Within r2SCAN+rVV10, Rb3ClF2 (Immm, No. 71) is found to have an electron density of states mass of 0.49 m_e, an effective density of conduction states at 300 K of 8.6e+18 per cm³, a distance to the next conduction band of 1.81 eV, a hole mass of 3.0 m_e, a hole density of states mass of 5.8 m_e and an effective density of valence states at 300 K of 3.5e+20 per cm³.

YPaN2Se (I4mm) was studied in r2SCAN, where its electron density of states mass equals 1.7 m_e, its effective density of conduction states at 300 K equals 5.5e+19 per cm³, its distance to the next conduction band equals 0.17 eV, its hole mass equals 0.71 m_e, its hole density of states mass equals 1.8 m_e and its effective density of valence states at 300 K equals 6.2e+19 per cm³.

K2AgAuCl6 (C2/m, No. 12) was studied in r2SCAN+rVV10, where its electron density of states mass equals 2.1 m_e, its effective density of conduction states at 300 K equals 7.5e+19 per cm³, its distance to the next conduction band equals 3.55 eV, its hole mass equals 0.70 m_e, its hole density of states mass equals 2.0 m_e and its effective density of valence states at 300 K equals 6.9e+19 per cm³.

Within r2SCAN+U, MnAs2O6 (P-31m, No. 162) is found to have an electron density of states mass of 0.37 m_e, an effective density of conduction states at 300 K of 5.7e+18 per cm³, a distance to the next conduction band of its spin of 1.49 eV, a hole mass of 11 m_e, a hole density of states mass of 15 m_e and an effective density of valence states at 300 K of 1.5e+21 per cm³.